Computed values

Compound & System & Theory & Remark & Result \\
\hline
homogeneous gas-phase protolytic reaction between AlCl₃ and PH₃ producing Al(PH₂)Cl₂ and HCl & - & transition-state theory with Eckart tunneling on PBE0-D3(BJ)//ωB97X-D3(BJ) & the same calculation in ωB97M-V missed its lab check on rates & log10 of the rate constant in cm³ molecule⁻¹ s⁻¹ (100 °C, high-pressure limit) -22.9; log10 of the rate constant in cm³ molecule⁻¹ s⁻¹ (200 °C, high-pressure limit) -20.8; log10 of the rate constant in cm³ molecule⁻¹ s⁻¹ (300 °C, high-pressure limit) -19.3; log10 of the rate constant in cm³ molecule⁻¹ s⁻¹ (400 °C, high-pressure limit) -18.3 \\
the gas-phase ligand exchange GeH3Cl + BH3 → GeH4 + BH2Cl & - & transition-state theory with Eckart tunneling on PW6B95-D3(BJ)//ωB97X-D3(BJ) & not checked against measurements & log10 of the rate constant in cm³ molecule⁻¹ s⁻¹ (100 °C, high-pressure limit) -17.4; log10 of the rate constant in cm³ molecule⁻¹ s⁻¹ (200 °C, high-pressure limit) -16.4; log10 of the rate constant in cm³ molecule⁻¹ s⁻¹ (300 °C, high-pressure limit) -15.7; log10 of the rate constant in cm³ molecule⁻¹ s⁻¹ (400 °C, high-pressure limit) -15.2 \\
abstraction reaction Ti(CH$_3$)Cl$_3$ + NH$_2$ → Ti(CH$_2$)Cl$_3$ + NH$_3$ in the gas phase & - & transition-state theory with Eckart tunneling on CCSD(T)//ωB97X-D3(BJ) & not checked against measurements; its basis overbinds saddles with such heavy atoms, so the barrier is probably too low & log10 of the rate constant in cm³ molecule⁻¹ s⁻¹ (100 °C, high-pressure limit) -16.2; log10 of the rate constant in cm³ molecule⁻¹ s⁻¹ (200 °C, high-pressure limit) -15.6; log10 of the rate constant in cm³ molecule⁻¹ s⁻¹ (300 °C, high-pressure limit) -15.2; log10 of the rate constant in cm³ molecule⁻¹ s⁻¹ (400 °C, high-pressure limit) -14.8 \\
the gas-phase oxidative addition Rh(C2H4)2(acac) + N2H4 → Rh(C2H4)2(acac)(NH2)2 & acac: acetylacetonate & transition-state theory with Eckart tunneling on ωB97M-V//ωB97X-D3(BJ) & this method missed its lab check on rates; spin-contaminated; may be far slower at low pressure & log10 of the rate constant in cm³ molecule⁻¹ s⁻¹ (100 °C, high-pressure limit) -44.1; log10 of the rate constant in cm³ molecule⁻¹ s⁻¹ (200 °C, high-pressure limit) -37.8; log10 of the rate constant in cm³ molecule⁻¹ s⁻¹ (300 °C, high-pressure limit) -33.6; log10 of the rate constant in cm³ molecule⁻¹ s⁻¹ (400 °C, high-pressure limit) -30.6 \\
ligand-exchange pathway from RuF₅ + GeH₄ to RuHF₄ + GeH₃F in the gas phase & - & transition-state theory with Eckart tunneling on ωB97M-V//ωB97X-D3(BJ) & not checked against measurements; overstated, as the saddle lies below the reactants & log10 of the rate constant in cm³ molecule⁻¹ s⁻¹ (100 °C, high-pressure limit) -9.5; log10 of the rate constant in cm³ molecule⁻¹ s⁻¹ (200 °C, high-pressure limit) -9.6; log10 of the rate constant in cm³ molecule⁻¹ s⁻¹ (300 °C, high-pressure limit) -9.7; log10 of the rate constant in cm³ molecule⁻¹ s⁻¹ (400 °C, high-pressure limit) -10.0 \\
gas-phase reaction SiBr$_4$ + HN(CH$_3$)$_2$ → SiBr$_3$N(CH$_3$)$_2$ + HBr & - & transition-state theory with Eckart tunneling on PBE0-D3(BJ)//ωB97X-D3(BJ) & the same calculation in ωB97M-V missed its lab check on rates & log10 of the rate constant in cm³ molecule⁻¹ s⁻¹ (100 °C, high-pressure limit) -16.8; log10 of the rate constant in cm³ molecule⁻¹ s⁻¹ (200 °C, high-pressure limit) -16.4; log10 of the rate constant in cm³ molecule⁻¹ s⁻¹ (300 °C, high-pressure limit) -16.1; log10 of the rate constant in cm³ molecule⁻¹ s⁻¹ (400 °C, high-pressure limit) -15.9 \\
gas-phase reaction Hf(OH)$_3$I + H$_2$O → Hf(OH)$_4$ + HI & - & transition-state theory with Eckart tunneling on PW6B95-D3(BJ)//ωB97X-D3(BJ) & the same calculation in ωB97M-V missed its lab check on rates & log10 of the rate constant in cm³ molecule⁻¹ s⁻¹ (100 °C, high-pressure limit) -16.8; log10 of the rate constant in cm³ molecule⁻¹ s⁻¹ (200 °C, high-pressure limit) -16.1; log10 of the rate constant in cm³ molecule⁻¹ s⁻¹ (300 °C, high-pressure limit) -15.5; log10 of the rate constant in cm³ molecule⁻¹ s⁻¹ (400 °C, high-pressure limit) -15.1 \\
abstraction reaction RhCl(CO)$_2$ + GeH$_3$ → Rh(CO)$_2$ + GeH$_3$Cl in the gas phase & - & transition-state theory with Eckart tunneling on ωB97M-V//ωB97X-D3(BJ) & not checked against measurements; in ωB97M-V at 300 °C it's limited by collisions, so only an upper bound; overstated, as the saddle lies below the reactants & log10 of the rate constant in cm³ molecule⁻¹ s⁻¹ (100 °C, high-pressure limit) -9.5; log10 of the rate constant in cm³ molecule⁻¹ s⁻¹ (200 °C, high-pressure limit) -9.5; log10 of the rate constant in cm³ molecule⁻¹ s⁻¹ (300 °C, high-pressure limit) -9.4; log10 of the rate constant in cm³ molecule⁻¹ s⁻¹ (400 °C, high-pressure limit) -9.4 \\
the gas-phase abstraction Rh(EtCp)(cod) + CH3 → Rh(cyclo[C(CHCH3)CHCHCHCH])(cod) + CH4 & cod: 1,5-cyclooctadiene & transition-state theory with Eckart tunneling on PBE0-D3(BJ)//ωB97X-D3(BJ) & not checked against measurements & log10 of the rate constant in cm³ molecule⁻¹ s⁻¹ (100 °C, high-pressure limit) -16.3; log10 of the rate constant in cm³ molecule⁻¹ s⁻¹ (200 °C, high-pressure limit) -15.7; log10 of the rate constant in cm³ molecule⁻¹ s⁻¹ (300 °C, high-pressure limit) -15.3; log10 of the rate constant in cm³ molecule⁻¹ s⁻¹ (400 °C, high-pressure limit) -15.0 \\
the gas-phase protolysis Hf(N(CH3)2)3Cp + CH3OH → Hf(N(CH3)2)2(CH3O)Cp + HN(CH3)2 & - & transition-state theory with Eckart tunneling on ωB97M-V//ωB97X-D3(BJ) & this method missed its lab check on rates; a lower saddle may exist; overstated, as the saddle lies below the reactants & log10 of the rate constant in cm³ molecule⁻¹ s⁻¹ (100 °C, high-pressure limit) -13.0; log10 of the rate constant in cm³ molecule⁻¹ s⁻¹ (200 °C, high-pressure limit) -13.6; log10 of the rate constant in cm³ molecule⁻¹ s⁻¹ (300 °C, high-pressure limit) -13.9; log10 of the rate constant in cm³ molecule⁻¹ s⁻¹ (400 °C, high-pressure limit) -14.1 \\
homogeneous gas-phase protolytic reaction between W(OH)Cl₄ and H₂O producing W(OH)₂Cl₃ and HCl & - & transition-state theory with Eckart tunneling on PW6B95-D3(BJ)//ωB97X-D3(BJ) & the same calculation in ωB97M-V missed its lab check on rates; strong spin-orbit coupling is left out & log10 of the rate constant in cm³ molecule⁻¹ s⁻¹ (100 °C, high-pressure limit) -15.0; log10 of the rate constant in cm³ molecule⁻¹ s⁻¹ (200 °C, high-pressure limit) -14.7; log10 of the rate constant in cm³ molecule⁻¹ s⁻¹ (300 °C, high-pressure limit) -14.5; log10 of the rate constant in cm³ molecule⁻¹ s⁻¹ (400 °C, high-pressure limit) -14.3 \\
gas-phase reaction Ga(C$_2$H$_5$)$_2$(NH$_2$) + NH$_3$ → Ga(C$_2$H$_5$)(NH$_2$)$_2$ + C$_2$H$_6$ & - & transition-state theory with Eckart tunneling on ωB97M-V//ωB97X-D3(BJ) & this method missed its lab check on rates & log10 of the rate constant in cm³ molecule⁻¹ s⁻¹ (100 °C, high-pressure limit) -25.5; log10 of the rate constant in cm³ molecule⁻¹ s⁻¹ (200 °C, high-pressure limit) -23.1; log10 of the rate constant in cm³ molecule⁻¹ s⁻¹ (300 °C, high-pressure limit) -21.3; log10 of the rate constant in cm³ molecule⁻¹ s⁻¹ (400 °C, high-pressure limit) -20.0 \\
exchange reaction SiH$_2$I$_2$(g) + BCl$_3$(g) → SiHClI$_2$(g) + BHCl$_2$(g) & - & transition-state theory with Eckart tunneling on ωB97M-V//ωB97X-D3(BJ) & not checked against measurements & log10 of the rate constant in cm³ molecule⁻¹ s⁻¹ (100 °C, high-pressure limit) -28.3; log10 of the rate constant in cm³ molecule⁻¹ s⁻¹ (200 °C, high-pressure limit) -25.5; log10 of the rate constant in cm³ molecule⁻¹ s⁻¹ (300 °C, high-pressure limit) -23.7; log10 of the rate constant in cm³ molecule⁻¹ s⁻¹ (400 °C, high-pressure limit) -22.4 \\
reaction of gaseous Mo(CH2CHCH2)Cp(CO)2 with BCl$_3$ to give MoCpCl(CO)2 and BCl$_2$CH$_2$CHCH$_2$ & - & transition-state theory with Eckart tunneling on ωB97M-V//ωB97X-D3(BJ) & not checked against measurements & log10 of the rate constant in cm³ molecule⁻¹ s⁻¹ (100 °C, high-pressure limit) -22.4; log10 of the rate constant in cm³ molecule⁻¹ s⁻¹ (200 °C, high-pressure limit) -20.9; log10 of the rate constant in cm³ molecule⁻¹ s⁻¹ (300 °C, high-pressure limit) -19.9; log10 of the rate constant in cm³ molecule⁻¹ s⁻¹ (400 °C, high-pressure limit) -19.2 \\
vapor-phase conversion of TaI$_5$ to Ta((CH$_3$)$_3$CNH)I4 by protonolysis with (CH$_3$)$_3$CNH$_2$ (byproduct HI) & - & transition-state theory with Eckart tunneling on PBE0-D3(BJ)//ωB97X-D3(BJ) & the same calculation in ωB97M-V missed its lab check on rates & log10 of the rate constant in cm³ molecule⁻¹ s⁻¹ (100 °C, high-pressure limit) -20.5; log10 of the rate constant in cm³ molecule⁻¹ s⁻¹ (200 °C, high-pressure limit) -19.5; log10 of the rate constant in cm³ molecule⁻¹ s⁻¹ (300 °C, high-pressure limit) -18.8; log10 of the rate constant in cm³ molecule⁻¹ s⁻¹ (400 °C, high-pressure limit) -18.3 \\
vapor-phase conversion of TaBr$_5$ to Ta((CH$_3$)$_3$CNH)Br$_4$ by protonolysis with (CH$_3$)$_3$CNH$_2$ (byproduct HBr) & - & transition-state theory with Eckart tunneling on PBE0-D3(BJ)//ωB97X-D3(BJ) & the same calculation in ωB97M-V missed its lab check on rates & log10 of the rate constant in cm³ molecule⁻¹ s⁻¹ (100 °C, high-pressure limit) -19.8; log10 of the rate constant in cm³ molecule⁻¹ s⁻¹ (200 °C, high-pressure limit) -18.9; log10 of the rate constant in cm³ molecule⁻¹ s⁻¹ (300 °C, high-pressure limit) -18.3; log10 of the rate constant in cm³ molecule⁻¹ s⁻¹ (400 °C, high-pressure limit) -17.8 \\
gas-phase protolysis Pt(CH3)(cod)F + HF → Pt(cod)F2 + CH4 & cod: 1,5-cyclooctadiene & transition-state theory with Eckart tunneling on PBE0-D3(BJ)//ωB97X-D3(BJ) & the same calculation in ωB97M-V missed its lab check on rates & log10 of the rate constant in cm³ molecule⁻¹ s⁻¹ (100 °C, high-pressure limit) -30.0; log10 of the rate constant in cm³ molecule⁻¹ s⁻¹ (200 °C, high-pressure limit) -26.6; log10 of the rate constant in cm³ molecule⁻¹ s⁻¹ (300 °C, high-pressure limit) -24.3; log10 of the rate constant in cm³ molecule⁻¹ s⁻¹ (400 °C, high-pressure limit) -22.7 \\
the gas-phase abstraction Ni(Me-amd)2 + H → Ni(CH3NC(CH3)NCH2)(Me-amd) + H2 & Me-amd: N,N'-dimethylacetamidinate & transition-state theory with Eckart tunneling on PW6B95-D3(BJ)//ωB97X-D3(BJ) & not checked against measurements; spin-contaminated & log10 of the rate constant in cm³ molecule⁻¹ s⁻¹ (100 °C, high-pressure limit) -9.7; log10 of the rate constant in cm³ molecule⁻¹ s⁻¹ (200 °C, high-pressure limit) -9.9; log10 of the rate constant in cm³ molecule⁻¹ s⁻¹ (300 °C, high-pressure limit) -10.1; log10 of the rate constant in cm³ molecule⁻¹ s⁻¹ (400 °C, high-pressure limit) -10.1 \\
the gas-phase protolysis InCl3 + HBr → InBrCl2 + HCl & - & transition-state theory with Eckart tunneling on PBE0-D3(BJ)//ωB97X-D3(BJ) & the same calculation in ωB97M-V missed its lab check on rates; overstated, as the saddle lies below the reactants & log10 of the rate constant in cm³ molecule⁻¹ s⁻¹ (100 °C, high-pressure limit) -9.7; log10 of the rate constant in cm³ molecule⁻¹ s⁻¹ (200 °C, high-pressure limit) -10.2; log10 of the rate constant in cm³ molecule⁻¹ s⁻¹ (300 °C, high-pressure limit) -10.6; log10 of the rate constant in cm³ molecule⁻¹ s⁻¹ (400 °C, high-pressure limit) -10.9 \\
gas-phase silylation Sc(Me-amd)3 + SiH4 → Sc(Me-amd)2(SiH3) + HMe-amd & HMe-amd: N,N'-dimethylacetamidine, Me-amd: N,N'-dimethylacetamidinate & transition-state theory with Eckart tunneling on PW6B95-D3(BJ)//ωB97X-D3(BJ) & not checked against measurements & log10 of the rate constant in cm³ molecule⁻¹ s⁻¹ (100 °C, high-pressure limit) -28.5; log10 of the rate constant in cm³ molecule⁻¹ s⁻¹ (200 °C, high-pressure limit) -24.0; log10 of the rate constant in cm³ molecule⁻¹ s⁻¹ (300 °C, high-pressure limit) -22.0; log10 of the rate constant in cm³ molecule⁻¹ s⁻¹ (400 °C, high-pressure limit) -20.6 \\
the gas-phase oxidative addition Pt(CH3)2(cod) + HF → PtH(CH3)2(cod)F & cod: 1,5-cyclooctadiene & transition-state theory with Eckart tunneling on PBE0-D3(BJ)//ωB97X-D3(BJ) & the same calculation in ωB97M-V missed its lab check on rates; a far lower saddle may exist; may be far slower at low pressure & log10 of the rate constant in cm³ molecule⁻¹ s⁻¹ (100 °C, high-pressure limit) -37.5; log10 of the rate constant in cm³ molecule⁻¹ s⁻¹ (200 °C, high-pressure limit) -32.2; log10 of the rate constant in cm³ molecule⁻¹ s⁻¹ (300 °C, high-pressure limit) -28.8; log10 of the rate constant in cm³ molecule⁻¹ s⁻¹ (400 °C, high-pressure limit) -26.3 \\
the gas-phase ligand exchange BCl(CH2CH3)2 + Zn(C2H5)2 → B(CH2CH3)3 + Zn(C2H5)Cl & - & transition-state theory with Eckart tunneling on r2SCAN-D4//ωB97X-D3(BJ) & not checked against measurements; overstated, as the saddle lies below the reactants & log10 of the rate constant in cm³ molecule⁻¹ s⁻¹ (100 °C, high-pressure limit) -16.7; log10 of the rate constant in cm³ molecule⁻¹ s⁻¹ (200 °C, high-pressure limit) -16.6; log10 of the rate constant in cm³ molecule⁻¹ s⁻¹ (300 °C, high-pressure limit) -16.5; log10 of the rate constant in cm³ molecule⁻¹ s⁻¹ (400 °C, high-pressure limit) -16.4 \\
oxidative addition reaction Pt(CH$_2$CHCH$_2$)$_2$ + N$_2$H$_4$ → Pt(CH$_2$CHCH$_2$)$_2$(NH$_2$)$_2$ in the gas phase & - & transition-state theory with Eckart tunneling on PBE0-D3(BJ)//ωB97X-D3(BJ) & the same calculation in ωB97M-V missed its lab check on rates; spin-contaminated; may be far slower at low pressure & log10 of the rate constant in cm³ molecule⁻¹ s⁻¹ (100 °C, high-pressure limit) -43.8; log10 of the rate constant in cm³ molecule⁻¹ s⁻¹ (200 °C, high-pressure limit) -37.5; log10 of the rate constant in cm³ molecule⁻¹ s⁻¹ (300 °C, high-pressure limit) -33.3; log10 of the rate constant in cm³ molecule⁻¹ s⁻¹ (400 °C, high-pressure limit) -30.3 \\
oxygen-transfer redox reaction RuH$_2$(PF$_3$)$_3$(g) + N$_2$O(g) → RuH$_2$(O)(PF$_3$)$_3$(g) + N$_2$(g) & - & transition-state theory with Eckart tunneling on PW6B95-D3(BJ)//ωB97X-D3(BJ) & the same calculation in ωB97M-V missed its lab check on rates; needs a change of spin, so may be far slower; a far lower saddle may exist & log10 of the rate constant in cm³ molecule⁻¹ s⁻¹ (100 °C, singlet path, high-pressure limit) -32.0; log10 of the rate constant in cm³ molecule⁻¹ s⁻¹ (200 °C, singlet path, high-pressure limit) -28.0; log10 of the rate constant in cm³ molecule⁻¹ s⁻¹ (300 °C, singlet path, high-pressure limit) -25.3; log10 of the rate constant in cm³ molecule⁻¹ s⁻¹ (400 °C, singlet path, high-pressure limit) -23.4 \\